Simulation summary

Formula; System; Theory; Remark; Work function of the unfunctionalized surface [eV]
bare Cu(111); ordered monolayer of the thiol C6HF5S (R-SH → RS* + ½ H2, R = pentafluorophenyl), 3.04 molecules per nm², 1 per cell; rev-vdW-DF2; not checked against measurements; 5.05
pristine (110) facet of Mo; ordered monolayer of the carboxylic acid C13H26O2 (R-COOH → RCOO* + ½ H2, R = dodecyl), 3.58 molecules per nm², 1 per cell; optB88-vdW on rev-vdW-DF2 geometries; "not checked against measurements; noisy by about 0.05 eV"; 4.85